Q: What does DFT (PBEsol) give for the V_{Y}^{0} defect in tetragonal NbTiY2Ge2 (space group P-4m2) (24-atom cell, chemical potentials of the pure elements)?
A: The defect formation enthalpy ΔHf is 3.52 eV.

Task: estimate the DFT (LDA) result for a neutral Ge-on-Cu antisite (next to 12 Cu) in Cu7Ge (space group Fm-3m) (32-atom cell, Ge-rich) (remark: doubtful: it includes the strain energy of another functional's geometry).
Answer: defect formation enthalpy ΔHf -0.12 eV

Task: estimate the DFT (r2SCAN) result for the In_{As}^{0} defect (site 4 of 5) in monoclinic In6As5Sb (space group C2) (36-atom cell, chemical potentials of the pure elements).
Answer: defect formation enthalpy ΔHf 2.08 eV

Task: estimate the DFT (LDA) result for the V_{Ta}^{0} defect (next to 4 Mo and 10 Ta) in tetragonal MoTa3 (space group P4/nmm) (32-atom simulation cell, Ta-rich chemical potentials) (remark: doubtful: it includes the strain energy of another functional's geometry).
Answer: defect formation enthalpy ΔHf 4.35 eV